DFT results

HSE run on polar orthorhombic (Pca21) HfO2 with Sr on 9.38% of the cation sites and compensating vacancies on 4.69% of the O sites, stress-free, one quasi-random Hf29Sr3O61 cell, single domain, axis 1 the long one and 3 along the polarization as counted from fluorite (remark: not checked against measurements; the polar phase is strongly distorted; functionals disagree widely) finished: clamped-film piezoelectric coefficient d33,f along c = -60.09 pm/V
DFT-LDA run on wurtzite Al0.75Sc0.25N alloyed with Ga at 16.7% of the cation sites, (0001) thin film under -2% biaxial strain, one quasirandom Al28Sc12Ga8N48 supercell, monodomain state (remark: the same calculation in r2SCAN+rVV10 missed its lab check) finished: d33,f (clamped film, out-of-plane) = 5.25 pm/V
DFT-LDA run on vacancy-compensated Sc-doped Pca2₁ HfO2, Sc on 12.5% of cation sites and vacancies on 3.12% of O sites, ε_biax = 0%, (111) film, one Hf28Sc4O62 SQS, monodomain, axes: 1 long, 3 along P (P = 0 in fluorite) (remark: not checked against measurements) finished: d33,f (clamped film, out-of-plane) = -1.51 pm/V
GGA-PBEsol run on wurtzite Al0.75Sc0.25N alloyed with Ga at 8.33% of the cation sites, (0001) thin film under +2% biaxial strain, one quasirandom Al32Sc12Ga4N48 supercell, monodomain state (remark: the same calculation in r2SCAN+rVV10 missed its lab check) finished: d33,f (clamped film, out-of-plane) = 15.90 pm/V
DFT-LDA run on wz-AlN:Mg,Zr with 16.7% Mg and 16.7% Zr as percentages of all cation sites, (0001) thin film under -3% biaxial strain, one quasirandom Al32Mg8Zr8N48 supercell, monodomain state (remark: the same calculation in r2SCAN+rVV10 missed its lab check) finished: d33,f (clamped film, out-of-plane) = 5.87 pm/V
DFT-LDA run on vacancy-compensated Nd-doped Pca2₁ ZrO2, Nd on 6.25% of cation sites and vacancies on 1.56% of O sites, ε_biax = +2%, (001) film, one Zr30Nd2O63 SQS, monodomain, axes: 1 long, 3 along P (P = 0 in fluorite) (remark: not checked against measurements) finished: d33,f (clamped film, out-of-plane) = -7.19 pm/V
r2SCAN+rVV10 run on vacancy-compensated Y-doped Pca2₁ ZrO2, Y on 12.5% of cation sites and vacancies on 3.12% of O sites, ε_biax = +2%, (001) film, one Zr28Y4O62 SQS, monodomain, axes: 1 long, 3 along P (P = 0 in fluorite) (remark: not checked against measurements; a more distorted form of the stress-free polar phase is lower) finished: d33,f (clamped film, out-of-plane) = -5.10 pm/V
r2SCAN+rVV10 run on cation-codoped polar orthorhombic ZrO2 containing Al (12.5% of cation sites) and Nb (12.5% of cation sites), no applied stress, random alloy modelled by one Zr24Al4Nb4O64 SQS, single-domain, axis convention: 1 the longest axis, 3 parallel to P on the fluorite-referenced branch (remark: not checked against measurements) finished: clamped-film piezoelectric coefficient d33,f along c = -5.41 pm/V
r²SCAN run on vacancy-compensated Gd-doped Pca2₁ ZrO2, Gd on 6.25% of cation sites and vacancies on 1.56% of O sites, ε_biax = +2%, (001) film, one Zr30Gd2O63 SQS, monodomain, axes: 1 long, 3 along P (P = 0 in fluorite) (remark: not checked against measurements) finished: d33,f (clamped film, out-of-plane) = -5.08 pm/V
GGA-PBEsol run on vacancy-compensated Mg-doped Pca2₁ Hf0.5Zr0.5O2, Mg on 6.25% of cation sites and vacancies on 3.12% of O sites, ε_biax = -2%, (001) film, one Hf15Zr15Mg2O62 SQS, monodomain, axes: 1 long, 3 along P (P = 0 in fluorite) (remark: not checked against measurements) finished: d33,f (clamped film, out-of-plane) = 0.39 pm/V
GGA-PBEsol run on wz-AlN:Zn,Si with 8.33% Zn and 8.33% Si as percentages of all cation sites, (0001) thin film under +1% biaxial strain, one quasirandom Al40Zn4Si4N48 supercell, monodomain state (remark: the same calculation in r2SCAN+rVV10 missed its lab check) finished: d33,f (clamped film, out-of-plane) = 5.18 pm/V
r²SCAN run on wurtzite AlN with O on 6.25% of the anion sites and compensating vacancies on 2.08% of the cation sites, (0001) film at 0% biaxial strain, Al47N45O3 cell, single domain (remark: the same calculation in r2SCAN+rVV10 missed its lab check) finished: d33,f (clamped film, out-of-plane) = 3.92 pm/V
r2SCAN+rVV10 run on polar o-phase of HfO2 (Pca2₁), (101) film with εxx = εyy = -2% in the film plane, monodomain, index 1 for the long axis, index 3 for the polarization direction relative to fluorite (remark: not checked against measurements) finished: d33,f (clamped film, out-of-plane) = -4.83 pm/V
r2SCAN+rVV10 run on wz-AlN:Mg,Si with 8.33% Mg and 8.33% Si as percentages of all cation sites, (0001) thin film under 0% biaxial strain, one quasirandom Al40Mg4Si4N48 supercell, monodomain state (remark: this method missed its lab check) finished: d33,f (clamped film, out-of-plane) = 4.11 pm/V
GGA-PBEsol run on wz-AlN:Zn,Hf with 8.33% Zn and 8.33% Hf as percentages of all cation sites, (0001) thin film under +2% biaxial strain, one quasirandom Al40Zn4Hf4N48 supercell, monodomain state (remark: the same calculation in r2SCAN+rVV10 missed its lab check) finished: d33,f (clamped film, out-of-plane) = 9.75 pm/V
GGA-PBEsol run on vacancy-compensated Gd-doped Pca2₁ Hf0.5Zr0.5O2, Gd on 6.25% of cation sites and vacancies on 1.56% of O sites, ε_biax = +2%, (111) film, one Hf15Zr15Gd2O63 SQS, monodomain, axes: 1 long, 3 along P (P = 0 in fluorite) (remark: not checked against measurements) finished: d33,f (clamped film, out-of-plane) = 0.25 pm/V